Simulation summary

amorphous HfO₂ with 6.7 OH/nm², reaction GeCl4 → GeCl3* + Cl*, surface cell area 1.19 nm², p = 10 Pa by transition-state theory on ωB97M-V//r2SCAN+rVV10 (remark: r2SCAN+rVV10 missed its lab check on sticking probabilities; a higher saddle may lie on the way; a lower path may exist; one patch of a glass that a learned potential made; with estimated vibrations) → log10 of the rate constant of the reaction from the adsorbed state in s⁻¹ (250 °C) 7.4
bare TiN(100) slab, reaction RuO4 → RuO3* + O* at a full inhibitor layer of methanesulfonic acid (bound by MeSO3H → CH3SO3* + ½ H2; 5.6 per nm²), surface cell area 1.78 nm², p = 10 Pa by transition-state theory on rev-vdW-DF2//r2SCAN+rVV10 (remark: not checked against measurements; from a constrained structure, not a true saddle; its electronic state is in doubt; the adsorbed precursor is ionized, so this holds only at about one per cell; with estimated vibrations) → log10 of the rate constant of the reaction from the adsorbed state in s⁻¹ (250 °C) -32.0
clean Ru(0001) surface, reaction MoO2Cl2 → MoO2Cl* + Cl* at a full inhibitor layer of acetic acid (bound by AcOH → C2H3O2* + ½ H2; 7.6 per nm²), less one molecule per cell,, surface cell area 1.57 nm², p = 10 Pa by transition-state theory on optB88-vdW//r2SCAN+rVV10 (remark: not checked against measurements; from a constrained structure, not a true saddle; the adsorbed precursor is ionized, so this holds only at about one per cell; the top may be a constrained point on the way into the layer; with estimated vibrations) → log10 of the rate constant of the reaction from the adsorbed state in s⁻¹ (400 °C) 9.2
amorphous SiO₂ with 4.1 OH/nm², reaction [C2F3O2]* + HfCp(NMe2)3 → NMe2* + [C2F3O2]Hf(C5H5)(NMe2)2 (HfCp(NMe2)3 = (cyclopentadienyl)tris(dimethylamido)hafnium) at a full inhibitor layer of CF3COOH (bound by CF3COOH + OH* → C2O2F3* + H2O; 3.4 per nm²), less one molecule per cell,, surface cell area 1.45 nm², p = 10 Pa by transition-state theory on optB88-vdW//r2SCAN+rVV10 (remark: not checked against measurements; one patch of a glass that a learned potential made; the slab has a lower form; with estimated vibrations) → log10 of the rate constant of the reaction from the adsorbed state in s⁻¹ (250 °C) -3.3
clean Cu(111) surface, reaction [C6H6N]* + TiI4 → I* + [C6H6N]TiI3 at a full inhibitor layer of aniline (bound by aniline → C6H6N* + ½ H2; 5.4 per nm²), surface cell area 1.48 nm², p = 10 Pa by transition-state theory on optB88-vdW//r2SCAN+rVV10 (remark: not checked against measurements; a lower path may exist; from a constrained structure, not a true saddle; with estimated vibrations) → log10 of the rate constant of the reaction from the adsorbed state in s⁻¹ (400 °C) -34.5
clean W(110) surface, reaction [C4H9S]* + MoF6 → F* + [C4H9S]MoF5* at a full inhibitor layer of butanethiol (bound by BuSH → C4H9S* + ½ H2; 6.1 per nm²), surface cell area 1.48 nm², p = 10 Pa by transition-state theory on rev-vdW-DF2//r2SCAN+rVV10 (remark: not checked against measurements; each molecule is taken to wait as the bound ion; from a constrained structure, not a true saddle; the adsorbed precursor is ionized, so this holds only at about one per cell; the top may be a constrained point on the way into the layer; with estimated vibrations) → log10 of the rate constant of the reaction from the adsorbed state in s⁻¹ (400 °C) -7.8